Within HSE06, Sn replacing Al (SnAl) (site 7 of 7) in rhombohedral Al7As5Sb2 (R3m) (substitution level 1/21) is found to have a calculated HOMO-LUMO energy gap ΔE_HL of 0.000 eV.
I substituting for Te (site 2 of 2) in W2S2SeTe (P3m1) (1 in 6) was studied in HSE06, where its calculated HOMO-LUMO energy gap ΔE_HL equals 0.000 eV and its max. atomic spin moment m_s equals 0.261 μB.
Within HSE06, monoclinic Hg4Cd4S5Te3 (Pm) is found to have a calculated HOMO-LUMO energy gap ΔE_HL of 0.086 eV.
Within LDA, Hf2ZrTiSe8 (C2/m) is found to have a calculated HOMO-LUMO energy gap ΔE_HL of 0.000 eV.
P replacing Sb (PSb) in orthorhombic Ga7As5Sb2 (Imm2) (substitution level 1/4) was studied in LDA, where its calculated HOMO-LUMO energy gap ΔE_HL equals 0.000 eV.
Within HSE06, a neutral vacancy on the Mg sublattice (VMg) in monoclinic MnMgO2 (C2/m) (32 atoms/cell) is found to have a calculated HOMO-LUMO energy gap ΔE_HL of 1.648 eV, a net spin magnetic moment per cell of 2 μB and a max. atomic spin moment m_s of 4.394 μB.
Within PBEsol+D3(BJ), Tl replacing In (TlIn) in tetragonal AlGa3In2Sb6 (P-4m2) (12.5% Tl-doped) is found to have a calculated HOMO-LUMO energy gap ΔE_HL of 0.000 eV.
Within LAK, Pt replacing Si (PtSi) in FeSi-type RuSi (substitution level 1/16) is found to have a calculated HOMO-LUMO energy gap ΔE_HL of 0.000 eV.
Neutral antisite As on the Ga sublattice (AsGa) in orthorhombic ordered In0.5Ga0.5As (Pmc2_1) (32 atoms/cell) was studied in LDA, where its calculated HOMO-LUMO energy gap ΔE_HL equals 0.000 eV.
Within HSE06, skutterudite RhAs3 is found to have a calculated HOMO-LUMO energy gap ΔE_HL of 0.146 eV.
Within vdW-DF-cx, a neutral Sr interstitial (Sr_i) in trigonal SrBa2Br6 (P31m) (27 atoms/cell) (remark: doubtful) is found to have a calculated HOMO-LUMO energy gap ΔE_HL of 0.019 eV.
As14Be2Te19 (P1) (far pair) was studied in HSE06+D3(BJ), where its calculated HOMO-LUMO energy gap ΔE_HL equals 0.189 eV.
Neutral antisite Ti on the Ru sublattice (TiRu) in cubic Al2RuTi (F-43m) (32 atoms/cell) was studied in DD-r2SCANH (remark: doubtful: the moment doesn't fit the electron count, so bands are partly filled on this k-mesh), where its calculated HOMO-LUMO energy gap ΔE_HL equals 0.000 eV, its net spin magnetic moment per cell equals 3.5 μB and its max. atomic spin moment m_s equals 1.207 μB.
Se substituting for Cl in YH2Cl (P6/mmm) (25% Se) was studied in WC, where its calculated HOMO-LUMO energy gap ΔE_HL equals 0.000 eV.
A neutral Li interstitial (Li_i) in trigonal Al4GaIn3N8 (P3m1) (48 atoms/cell) was studied in PBEsol, where its calculated HOMO-LUMO energy gap ΔE_HL equals 0.000 eV.
Within OFR2, Bi replacing Pb (BiPb) (site 1 of 5) in monoclinic Sn2Pb5S5Se2 (Cm) (substitution level 1/15) is found to have a calculated HOMO-LUMO energy gap ΔE_HL of 0.000 eV.
Mo replacing Mg (MoMg) in antifluorite Mg2Si (substitution level 1/16) was studied in HSE06 (remark: doubtful: the moment doesn't fit the electron count, so bands are partly filled on this k-mesh), where its calculated HOMO-LUMO energy gap ΔE_HL equals 0.000 eV, its net spin magnetic moment per cell equals 2.75 μB and its max. atomic spin moment m_s equals 1.572 μB.
A neutral vacancy on the Sb sublattice (VSb) (site 1 of 2) in trigonal Al5GaAs4Sb2 (P3m1) (48 atoms/cell) was studied in SCAN+rVV10, where its calculated HOMO-LUMO energy gap ΔE_HL equals 0.000 eV.
Within r2SCAN+D3(BJ), tetragonal SnZnCuAgTe4 (I-4) is found to have a calculated HOMO-LUMO energy gap ΔE_HL of 0.000 eV.
A neutral vacancy on the Cu sublattice (VCu) (next to 1 Cu and 4 S) in monoclinic Cu5LaBa2S6 (C2/m) (42 atoms/cell) was studied in r²SCAN, where its calculated HOMO-LUMO energy gap ΔE_HL equals 0.000 eV.
Within CAM-B3LYP, Cd substituting for Ge in alpha-quartz GeO2 (P3121) (11.1% Cd) is found to have a calculated HOMO-LUMO energy gap ΔE_HL of 3.855 eV, a net spin magnetic moment per cell of 2 μB and a max. atomic spin moment m_s of 0.788 μB.
Within LDA, tetragonal ZnHg6CdS8 (P-42m) is found to have a calculated HOMO-LUMO energy gap ΔE_HL of 0.000 eV.
In replacing Mg (InMg) in tetragonal Bi3Mg4Cs (P4/mmm) (substitution level 1/16) was studied in AM05, where its calculated HOMO-LUMO energy gap ΔE_HL equals 0.000 eV.
Si replacing O (Si_O) (site 1 of 2) in trirutile VTa2O6 (substitution level 1/24) was studied in OFR2 (remark: not the ground state), where its calculated HOMO-LUMO energy gap ΔE_HL equals 0.035 eV.